Simulation summary

Formula	Space group	System	Method	Remark	Result
GeSi2N4	R3m	-	GFN1-xTB (tight binding)	-	theoretical largest E_g near the Fermi energy 2.731 eV; theoretical E_gap (HOMO-LUMO) 2.731 eV
ordered LiCd0.5Zn0.5P	R3m, rhombohedral	Bi on the Cd site, 14.3% Bi	PBE	-	lattice parameter a 4.206 angstrom; lattice constant c 21.13 angstrom; ⟨d⟩ from the doped site to its 10 NNs 3.000 angstrom; relative change in volume per atom 2.509 %
Ge5Sn	P3m1, trigonal	neutral Ge-site vacancy (site 3 of 5), 24-atom cell, Sn-rich	PW91	doubtful: it includes the strain energy of another functional's geometry	ΔE_f 1.85 eV
Si3H	-	two-dimensional (2D) nanosheet, with Cl for the outermost H	HSE06@PBE	-	theoretical min. direct gap 1.951 eV
rhombohedral Sb	R-3m	(0001) surface, 3.7 Å film	PW91+SOC	-	ionization potential (IP) 5.01 eV
La2SSe2 (11-20)	P-6m2, hexagonal	9.3 Å film	r²SCAN	-	conduction band minimum below the vacuum level 2.51 eV
Mg3CdZn2O6	P1, triclinic	-	LDA	-	average volume per atom 12.3 Å^3/atom
LiInBr2I2	P2/m	sheet, 1 layer	HSE06@PBE	doubtful: the step to a band edge, which was taken from another method's bands, may not hold here	ionization potential (IP) 7.24 eV